Simulation summary

monoclinic Cs₂MgS₆U₂ (C2/m, no. 12) | r²SCAN+rVV10 | U magnetic moment 1.92 μB
tetragonal CaSbY (I4/mmm, no. 139) | r²SCAN+rVV10 | Ca magnetic moment 0.07 μB | Y magnetic moment 0.18 μB